Calculated properties

According to DFT (r2SCAN), Au-197 Moessbauer spectrometry of BaSrAuGe3 (space group Fmmm) has an Au quadrupole splitting of 3.21 mm/s, a principal EFG component V_zz at the Au site of 30.3 ×10²¹ V/m² and an EFG asymmetry parameter η at the Au site of 0.05.